Simulation summary

nickel monosilicide, (001)-cut slab, around 8 angstroms thick, outermost nickel swapped out for platinum
functional: DFT-PBEsol
E_vac − EF: 4.7 eV

GaAlIn6N8 [No. 6]
functional: GFN1-xTB (tight binding)
G_VRH: 34.45 GPa
VRH-averaged elastic modulus E: 90.52 GPa
frequency of the highest optical mode at Γ in the computed cell: 485.6 cm^-1
In3GaN4–In3AlN4 mixing energy (Pm endmembers as reference): -5.415 meV per atom

GaAlSc2N4 [No. 8]
functional: DFT-PBE
average electronic part of the relative permittivity: 8.765
polarization-averaged long-wavelength refractive index: 2.961

ZrTa2Ga9 [C2/m], (100) surface, 6.9 Å film
functional: DFT (LDA)
remark: doubtful: it includes the strain energy of another functional's geometry
surface energy per unit area: 1.7 J/m^2

K3B2Nb3O12 [No. 157], point defect Ba(K), 1 in every 6 substituted
functional: DFT-PBEsol
computed energy separation between the highest filled and lowest empty states: 0.000 eV

(11-20) ZnCdS2 surface [No. 156], 5.9 Å thick film
functional: revPBE
remark: doubtful: it includes the strain energy of another functional's geometry
surface energy per unit area: 0.3 J/m^2

TiHfN2 [No. 129]
functional: DFT-PBE
formation energy per atom: -1.7 eV atom⁻¹

(100) monoclinic cobalt monogermanide surface, 5.6 Å thick film
functional: DFT (LDA)
average nearest-neighbor distance ⟨dNN⟩: 2.311 Å
geometric slab thickness excluding atomic radii: 4.298 Å
shortest interatomic distance d_min: 2.253 Å

(110) NiCoFe2B2 surface [No. 42], 5.3 Å thick film
functional: DFT-PBEsol
E_vac − EF: 4.6 eV

SnGe4SeTe4 [No. 8], point defect Sn(Ge)⁰ (site 1 of 4), 30 atoms per supercell, pure elements as reference
functional: r²SCAN+rVV10
E_form: -0.4 eV

HgAlInS2Se2 [C2], neutral Hg vacancy, 35-atom cell
functional: DFT-PBE
total magnetic moment per cell: 1.971 μ_B
maximum local spin moment: 0.268 μ_B

VTa2 [No. 139]
functional: PET-MAD-S 1.6 (machine-learned potential)
formation energy per atom: 0.0 eV atom⁻¹